polar orthorhombic ZrO₂ with Sn substituting for 18.8% of the cations, zero external stress, one Zr₂₆Sn₆O₆₄ SQS supercell, one domain, index 1 for the long axis and 3 for the polar axis, pointing along P relative to fluorite by DFT (LDA) (remark: not checked against measurements) => effective thin-film piezoelectric constant d33,f, clamped in plane, along c -7.68 pm/V
Mg/Ti co-substituted wurtzite AlN with cation-site fractions of 16.7% Mg and 16.7% Ti, film orientation (0001), +3% biaxial strain, single quasi-random Al₃₂Mg₈Ti₈N₄₈ supercell, mono-domain by DFT-r2SCAN (remark: the same calculation in r2SCAN+rVV10 missed its lab check; functionals disagree widely) => out-of-plane d33,f of a substrate-clamped film 18.48 pm/V
wurtzite GaN with Y on 33.3% of the cation sites, (0001) film at 0% biaxial strain, one quasi-random Ga32Y16N48 cell, single domain by r2SCAN+rVV10 (remark: this method missed its lab check) => out-of-plane d33,f of a substrate-clamped film 8.72 pm/V
ZrO₂:(Sr,Mo) in the polar Pca2₁ phase, on 6.25% and 6.25% of cation sites respectively, zero external stress, one Zr₂₈Sr₂Mo₂O₆₄ SQS supercell, one domain, index 1 for the long axis and 3 for the polar axis, pointing along P relative to fluorite by DFT-r2SCAN (remark: not checked against measurements; the polar phase is strongly distorted; functionals disagree widely) => effective thin-film piezoelectric constant d33,f, clamped in plane, along c -26.92 pm/V
wurtzite ZnO with Ca on 25% of the cation sites, (0001) film at 0% biaxial strain, one quasi-random Zn36Ca12O48 cell, single domain by DFT-PBEsol (remark: the same calculation in r2SCAN+rVV10 missed its lab check) => out-of-plane d33,f of a substrate-clamped film 12.79 pm/V
Zn/Zr co-substituted wurtzite GaN with cation-site fractions of 16.7% Zn and 16.7% Zr, film orientation (0001), -2% biaxial strain, single quasi-random Ga₃₂Zn₈Zr₈N₄₈ supercell, mono-domain by DFT-PBEsol (remark: the same calculation in r2SCAN+rVV10 missed its lab check) => out-of-plane d33,f of a substrate-clamped film 3.99 pm/V
cation-deficient wurtzite Al₀.₇₅Sc₀.₂₅N with 2.08% of cation sites vacant to compensate O on 6.25% of anion sites, film orientation (0001), +1% biaxial strain, single quasi-random Al₃₅Sc₁₂N₄₅O₃ supercell, mono-domain by DFT-r2SCAN (remark: the same calculation in r2SCAN+rVV10 missed its lab check) => out-of-plane d33,f of a substrate-clamped film 9.68 pm/V
La-substituted wurtzite AlN (33.3% cation-site substitution), film orientation (0001), +2% biaxial strain, single quasi-random Al₃₂La₁₆N₄₈ supercell, mono-domain by DFT-r2SCAN (remark: the same calculation in r2SCAN+rVV10 missed its lab check) => out-of-plane d33,f of a substrate-clamped film 5.61 pm/V
polar orthorhombic (Pca21) ZrO2 with Ce on 6.25% of the cation sites, (001) film at -3% biaxial strain, one quasi-random Zr30Ce2O64 cell, single domain, axis 1 the long one and 3 along the polarization as counted from fluorite by r2SCAN+rVV10 (remark: not checked against measurements; functionals disagree widely) => out-of-plane d33,f of a substrate-clamped film -1.81 pm/V
Y-substituted wurtzite AlN (8.33% cation-site substitution), film orientation (0001), -2% biaxial strain, single quasi-random Al₄₄Y₄N₄₈ supercell, mono-domain by DFT (LDA) (remark: the same calculation in r2SCAN+rVV10 missed its lab check) => out-of-plane d33,f of a substrate-clamped film 3.99 pm/V
Y-substituted wurtzite Al₀.₆₇Sc₀.₃₃N (16.7% cation-site substitution), film orientation (0001), -1% biaxial strain, single quasi-random Al₂₄Sc₁₆Y₈N₄₈ supercell, mono-domain by DFT-PBEsol (remark: the same calculation in r2SCAN+rVV10 missed its lab check) => out-of-plane d33,f of a substrate-clamped film 17.67 pm/V
wurtzite AlN with Zn on 8.33% of the cation sites and Si on 8.33% of the cation sites, (0001) film at -3% biaxial strain, one quasi-random Al40Zn4Si4N48 cell, single domain by DFT-r2SCAN (remark: the same calculation in r2SCAN+rVV10 missed its lab check) => out-of-plane d33,f of a substrate-clamped film 1.88 pm/V
polar orthorhombic ZrO₂ (space group 29) with cation-site Sr at 3.12% and compensating O vacancies on 1.56% of the O sublattice, single-domain (001) epitaxial film at -3% in-plane biaxial strain, single Zr₃₁SrO₆₃ SQS, 1 ∥ long axis, 3 ∥ polarization defined relative to the fluorite phase by r2SCAN+rVV10 (remark: not checked against measurements; functionals disagree widely) => out-of-plane d33,f of a substrate-clamped film -1.92 pm/V
polar orthorhombic ZrO₂ (space group 29) with cation-site Y at 6.25% and compensating O vacancies on 1.56% of the O sublattice, single-domain (001) epitaxial film at -1% in-plane biaxial strain, single Zr₃₀Y₂O₆₃ SQS, 1 ∥ long axis, 3 ∥ polarization defined relative to the fluorite phase by DFT-PBEsol (remark: not checked against measurements) => out-of-plane d33,f of a substrate-clamped film -2.98 pm/V
Mg-substituted wurtzite ZnO (16.7% cation-site substitution), film orientation (0001), +2% biaxial strain, single quasi-random Zn₄₀Mg₈O₄₈ supercell, mono-domain by r2SCAN+rVV10 (remark: this method missed its lab check) => out-of-plane d33,f of a substrate-clamped film 10.57 pm/V
polar orthorhombic (Pca21) Hf0.5Zr0.5O2 with uncompensated vacancies on 1.56% of the O sites, (111) film at -2% biaxial strain, one quasi-random Hf16Zr16O63 cell, single domain, axis 1 the long one and 3 along the polarization as counted from fluorite by DFT-PBEsol (remark: not checked against measurements) => out-of-plane d33,f of a substrate-clamped film -3.63 pm/V
wurtzite AlN with Zn on 8.33% of the cation sites and Zr on 8.33% of the cation sites, (0001) film at +2% biaxial strain, one quasi-random Al40Zn4Zr4N48 cell, single domain by DFT (LDA) (remark: the same calculation in r2SCAN+rVV10 missed its lab check) => out-of-plane d33,f of a substrate-clamped film 9.78 pm/V
HfO₂:(Ba,Mo) in the polar Pca2₁ phase, on 6.25% and 6.25% of cation sites respectively, zero external stress, one Hf₂₈Ba₂Mo₂O₆₄ SQS supercell, one domain, index 1 for the long axis and 3 for the polar axis, pointing along P relative to fluorite by DFT-PBEsol (remark: not checked against measurements) => effective thin-film piezoelectric constant d33,f, clamped in plane, along c -6.25 pm/V
AlN (wurtzite), (0001)-oriented film, ε = +2% (biaxial), monodomain by DFT-PBEsol (remark: not checked against measurements) => out-of-plane d33,f of a substrate-clamped film 6.80 pm/V
polar o-phase of Hf₀.₅Zr₀.₅O₂ (Pca2_1) with Si substituting 6.25% of the cations and 3.12% of the O sites left vacant without charge compensation, zero external stress, one Hf₁₅Zr₁₅Si₂O₆₂ SQS supercell, one domain, index 1 for the long axis and 3 for the polar axis, pointing along P relative to fluorite by DFT-r2SCAN (remark: not checked against measurements; the polar phase is strongly distorted; functionals disagree widely) => effective thin-film piezoelectric constant d33,f, clamped in plane, along c -7.71 pm/V
polar orthorhombic HfO₂ with Ti substituting for 12.5% of the cations, single-domain (111) epitaxial film at -2% in-plane biaxial strain, single Hf₂₈Ti₄O₆₄ SQS, 1 ∥ long axis, 3 ∥ polarization defined relative to the fluorite phase by r2SCAN+rVV10 (remark: not checked against measurements) => out-of-plane d33,f of a substrate-clamped film -2.44 pm/V
Pca2₁ ZrO₂, (011) film, -3% biaxial strain, single domain, axis 1 = long axis, axis 3 ∥ P (fluorite reference) by DFT-PBEsol (remark: not checked against measurements) => out-of-plane d33,f of a substrate-clamped film -1.18 pm/V
polar orthorhombic Hf₀.₅Zr₀.₅O₂ (space group 29) with cation-site Ca at 6.25% and compensating O vacancies on 3.12% of the O sublattice, single-domain (001) epitaxial film at 0% in-plane biaxial strain, single Hf₁₅Zr₁₅Ca₂O₆₂ SQS, 1 ∥ long axis, 3 ∥ polarization defined relative to the fluorite phase by r2SCAN+rVV10 (remark: not checked against measurements) => out-of-plane d33,f of a substrate-clamped film -3.22 pm/V
polar orthorhombic HfO₂ (space group 29) with cation-site Al at 6.25% and compensating O vacancies on 1.56% of the O sublattice, single-domain (001) epitaxial film at +2% in-plane biaxial strain, single Hf₃₀Al₂O₆₃ SQS, 1 ∥ long axis, 3 ∥ polarization defined relative to the fluorite phase by DFT-PBEsol (remark: not checked against measurements) => out-of-plane d33,f of a substrate-clamped film -5.03 pm/V
wurtzite ZnO, (0001) film at +3% biaxial strain, single domain by r2SCAN+rVV10 (remark: not checked against measurements; may be wrong, to judge by measurements) => out-of-plane d33,f of a substrate-clamped film 11.49 pm/V
polar orthorhombic (Pca21) HfO2 with Mg on 3.12% of the cation sites and compensating vacancies on 1.56% of the O sites, (111) film at -1% biaxial strain, one quasi-random Hf31MgO63 cell, single domain, axis 1 the long one and 3 along the polarization as counted from fluorite by DFT (LDA) (remark: not checked against measurements) => out-of-plane d33,f of a substrate-clamped film -1.70 pm/V
polar orthorhombic (Pca21) HfO2 with Sc on 6.25% of the cation sites and compensating vacancies on 1.56% of the O sites, (001) film at -3% biaxial strain, one quasi-random Hf30Sc2O63 cell, single domain, axis 1 the long one and 3 along the polarization as counted from fluorite by DFT (LDA) (remark: not checked against measurements) => out-of-plane d33,f of a substrate-clamped film -1.09 pm/V
polar orthorhombic HfO₂ (space group 29) with cation-site Nd at 6.25% and compensating O vacancies on 1.56% of the O sublattice, single-domain (111) epitaxial film at -2% in-plane biaxial strain, single Hf₃₀Nd₂O₆₃ SQS, 1 ∥ long axis, 3 ∥ polarization defined relative to the fluorite phase by DFT-r2SCAN (remark: not checked against measurements) => out-of-plane d33,f of a substrate-clamped film -4.41 pm/V
La,Si-codoped polar orthorhombic (Pca2_1) ZrO₂ with La on 6.25% and Si on 3.12% of the cation sites and compensating vacancies on 1.56% of the O sites, zero external stress, one Zr₂₉La₂SiO₆₃ SQS supercell, one domain, index 1 for the long axis and 3 for the polar axis, pointing along P relative to fluorite by DFT-HSE06 (remark: not checked against measurements; the polar phase is strongly distorted) => effective thin-film piezoelectric constant d33,f, clamped in plane, along c -2.92 pm/V
wurtzite GaN with In on 33.3% of the cation sites, (0001) film at 0% biaxial strain, one quasi-random Ga32In16N48 cell, single domain by DFT (LDA) (remark: the same calculation in r2SCAN+rVV10 missed its lab check) => out-of-plane d33,f of a substrate-clamped film 2.92 pm/V
ferroelectric orthorhombic phase of HfO₂ with 6.25% Si on cation sites, the dopants filling neighbouring cation layers perpendicular to [010] one after another, zero stress, Hf₃₀Si₂O₆₄ supercell, single domain, axis 1 ∥ long axis, axis 3 ∥ P (fluorite reference) by r2SCAN+rVV10 (remark: not checked against measurements; linear only in small strains) => effective thin-film piezoelectric constant d33,f, clamped in plane, along c -5.61 pm/V
wurtzite AlN with Ca on 16.7% of the cation sites and Ti on 16.7% of the cation sites, (0001) film at 0% biaxial strain, one quasi-random Al32Ca8Ti8N48 cell, single domain by r2SCAN+rVV10 (remark: this method missed its lab check) => out-of-plane d33,f of a substrate-clamped film 6.12 pm/V